Computed values

MgNi2Al (1 1 0) surface (Fm-3m), 10.3 Å thick film by DFT (r2SCAN) → work function 4.34 eV
ZnGaAlS4 (I-4), gold atom occupying a zinc lattice site (AuZn), site fraction 1/5 by SCAN+rVV10 → net spin moment of the cell 1 μB, largest spin moment on one atom 0.303 μB
zircon-type gadolinium vanadate (1 0 0) surface, 7.2 Å thick film by HSE12s → electron affinity 3.75 eV
SrMgPdGe2 (I-4m2), cadmium atom occupying a palladium lattice site (CdPd), site fraction 1/5 by HSE12 → density of states within about 0.4 eV of the Fermi level 0.206 states/eV per atom
HfTiMoCu (P4mm), neutral molybdenum vacancy (VMo), relative to the pure elements, supercell of 32 atoms by PET-OMAD-S (machine-learned potential) → defect formation energy 1.66 eV
Cd4ZnS5 (I-4), arsenic atom occupying a sulfur lattice site (AsS) (next to 4 Cd), site fraction 1/15 by LAK → net spin moment of the cell 1 μB, largest spin moment on one atom 0.301 μB
BaGa2Se4 (Cccm) by PET-MAD-S 1.6 (machine-learned potential) → bulk modulus 29 GPa
Sr5Ga2Al3Sn (P-6m2), neutral antisite gallium on the aluminum sublattice (GaAl), 33 atoms per supercell by DFT (r2SCAN) → mean outward shift of the defect site's first shell of neighbours 0.004 Å, largest shift of a host atom 0.021 Å
Y2IrGe (1 0 0) surface (P21/m), 10.7 Å thick film by hybrid DFT (HSE06) → computed band gap 0.00 eV
HfSnS2Te2 (P-3m1), iodine atom occupying a sulfur lattice site (IS), site fraction 1/8 by HSE06+D3(BJ) (remark: doubtful: it includes the strain energy of another functional's geometry) → substitution energy 0.72 eV
BaYMn4P4 (P4/mmm), selenium atom occupying a phosphorus lattice site (SeP) (4-fold site), site fraction 1/16 by DFT (r2SCAN) → density of states within about 0.4 eV of the Fermi level 0.478 states/eV per atom, spin polarisation near the Fermi level 10.74 %, net spin moment of the cell 35.38 μB, largest spin moment on one atom 2.648 μB
Pu2Rh2In (1 0 0) surface (P4/mbm), 11.1 Å thick film by DFT-PBEsol → mean distance to the nearest neighbour 2.740 Å, distance between the film's outermost nuclei 9.740 Å, shortest distance between two atoms 2.718 Å
YInAl6N8 (Pm) by r2SCAN+rVV10 → computed widest gap near the Fermi level 2.370 eV, computed gap between filled and empty levels 2.370 eV
Pt2Ni3 (Pm) by MS1 → density of states within about 0.4 eV of the Fermi level 0.611 states/eV per atom, spin polarisation near the Fermi level -30.07 %, largest spin moment on one atom 1.099 μB
LaAg2Al2 (1 0 0) surface (P4/nmm), 11.0 Å thick film by PET-MAD-S 1.6 (machine-learned potential) → surface energy 1.23 J/m²
Hf2ZrCo3 (1 1 0) surface (P4/mmm), 8.8 Å thick film by DFT-PBEsol → computed band gap 0.00 eV
LiReO3 (R3c), neutral antisite rhenium on the lithium sublattice (ReLi), 40 atoms per supercell by DFT-PBEsol → density of states within about 0.4 eV of the Fermi level 0.464 states/eV per atom
MgZn7SeTe7 (Pmm2) by r2SCAN+D3(BJ)-ATM → volume 28.0 Å³ per atom
AlB6P5As2 (Cm), neutral antisite aluminum on the phosphorus sublattice (AlP) (site 2 of 5), 42 atoms per supercell by DFT (r2SCAN) → mean outward shift of the defect site's first shell of neighbours 0.155 Å, largest shift of a host atom 0.404 Å
NaAuSe2 (P21/c), (100) surface, 13.6 Å film by DFT (r2SCAN) → ionization potential 5.49 eV
Au2Ag3In2 (1 0 0) surface (C2/m), 9.6 Å thick film by PET-MAD-S 1.6 (machine-learned potential) → surface energy 0.78 J/m²
InGa2Al3P6 (P3m1), neutral phosphorus vacancy (VP) (next to 3 Al and 1 Ga), 48 atoms per supercell by PBEsol+D3(BJ) (remark: doubtful: the moment doesn't fit the electron count, so bands are partly filled on this k-mesh) → net spin moment of the cell 0.579 μB, largest spin moment on one atom 0.052 μB
MnFeAl (P4/nmm) by DFT (LDA) → density of states within about 0.4 eV of the Fermi level 1.114 states/eV per atom, spin polarisation near the Fermi level 30.26 %, largest spin moment on one atom 1.519 μB
Ru3CuAl6 (Amm2) by DFT (r2SCAN) → volume 13.6 Å³ per atom